Calculated properties

TiCoCu2 (space group P4mm); MACE-MPA-0 (machine-learned potential); ΔHf -0.13 eV per atom